First-principles data

Q: What does GFN1-xTB (tight binding) give for SnSi<sub>5</sub>C<sub>2</sub>Ge<sub>4</sub> in #8 (uniaxial strain ∥ [100]: +2.4%, transverse dimensions constant)?
A: The density of electronic states g(E) within roughly 0.4 eV on either side of the Fermi level is 0.099 states/eV per atom, the total energy per atom referenced to zero strain is 4.411 meV per atom and the longitudinal stress in uniaxial tension (+) or compression (−) is 3.047 GPa.

Task: estimate the DFT-LDA result for Zr4Hf3N7 in C2/m (+3% biaxial strain in the (001) plane).
Answer: density of electronic states g(E) within roughly 0.4 eV on either side of the Fermi level 0.307 states/eV per atom

Task: estimate the optB88-vdW result for delta-molybdenum mononitride in #186.
Answer: density of electronic states g(E) within roughly 0.4 eV on either side of the Fermi level 0.409 states/eV per atom

Q: What does PBE+D3(BJ) give for Li<sub>4</sub>Ga<sub>4</sub>SSe<sub>7</sub> in #156?
A: The density of electronic states g(E) within roughly 0.4 eV on either side of the Fermi level is 0.199 states/eV per atom.

Q: What does DFT (PBEsol) give for Mo5B2Si in I4/mcm (at 5 GPa)?
A: The density of electronic states g(E) within roughly 0.4 eV on either side of the Fermi level is 0.608 states/eV per atom.

Q: What does DFT (PBE) give for Sn<sub>2</sub>GeSi<sub>3</sub>Sb<sub>8</sub> in #6?
A: The density of electronic states g(E) within roughly 0.4 eV on either side of the Fermi level is 0.293 states/eV per atom.

Task: estimate the RPBE result for W<sub>3</sub>AlC<sub>2</sub> in #194.
Answer: density of electronic states g(E) within roughly 0.4 eV on either side of the Fermi level 0.655 states/eV per atom

Q: What does DFT (PBEsol) give for Fe<sub>2</sub>Co<sub>3</sub>Ni<sub>3</sub> in #26?
A: The density of electronic states g(E) within roughly 0.4 eV on either side of the Fermi level is 0.921 states/eV per atom, the degree of spin polarisation around E<sub>F</sub> is -42.55 % and the highest spin magnetic moment among all atomic sites is 2.649 Bohr magnetons.

Q: What does r2SCAN meta-GGA give for InAgO in P-42m?
A: The density of electronic states g(E) within roughly 0.4 eV on either side of the Fermi level is 0.187 states/eV per atom.

Q: What does DFT (PBE) give for NbMo<sub>3</sub>S<sub>8</sub> in #44 (+1% isotropic strain within the (001) plane) (remark: doubtful)?
A: The density of electronic states g(E) within roughly 0.4 eV on either side of the Fermi level is 0.238 states/eV per atom.

Task: estimate the r2SCAN meta-GGA result for WS3 in P6/mmm.
Answer: density of electronic states g(E) within roughly 0.4 eV on either side of the Fermi level 0.485 states/eV per atom

Q: What does r2SCAN meta-GGA give for Sn<sub>4</sub>Ge<sub>3</sub>Si<sub>5</sub> in #8 (+2% (010) biaxial strain, out-of-plane dimension fixed)?
A: The density of electronic states g(E) within roughly 0.4 eV on either side of the Fermi level is 0.042 states/eV per atom.

Task: estimate the DFT (PBEsol) result for CoFe in #221 (remark: doubtful: the cells may differ in a second way, such as a distortion that only some of them made, so their differences needn't come from the stated change).
Answer: density of electronic states g(E) within roughly 0.4 eV on either side of the Fermi level 0.751 states/eV per atom, degree of spin polarisation around E<sub>F</sub> -56.45 %, highest spin magnetic moment among all atomic sites 2.668 Bohr magnetons and relative energy E<sub>rel</sub> (reference: R-3m ordering) -106.2 meV per atom
Measurements on it find an ordered moment of 2.8 μB (for Fe, ordered alloy, approximate, neutron diffraction and magnetization).

Task: estimate the DFT (PBE) result for Ga6BSb7 in R3m.
Answer: density of electronic states g(E) within roughly 0.4 eV on either side of the Fermi level 0.062 states/eV per atom

Q: What does rSCAN give for CdCo6Ge6 in P6/mmm?
A: The density of electronic states g(E) within roughly 0.4 eV on either side of the Fermi level is 0.512 states/eV per atom.

Q: What does DFT (PBE) give for MnCuZnAl in P4mm (+2.25% shear strain between [100] and [001])?
A: The density of electronic states g(E) within roughly 0.4 eV on either side of the Fermi level is 0.455 states/eV per atom, the degree of spin polarisation around E<sub>F</sub> is -20.77 %, the highest spin magnetic moment among all atomic sites is 2.817 Bohr magnetons, the total energy per atom referenced to zero strain is 2.019 meV per atom and the shear stress component is 2.153 GPa.